- LiScO2 in R-3m, no. 166: r2SCAN shear modulus 71 GPa, Young's modulus 177 GPa
- Ru3Rh in P63/mmc, no. 194: r2SCAN shear modulus 196 GPa, Young's modulus 488 GPa
- CaMgCoNi3 in R3m, no. 160: PBEsol shear modulus 56 GPa, Young's modulus 145 GPa
- Cs3CoFe3O8 in P1, no. 1: r2SCAN+U shear modulus 22 GPa, Young's modulus 58 GPa